DFT results

1. rhombohedral HfNi6Si4 in R-3m: DFT (PBEsol) average volume per atom 11.7 Å³/atom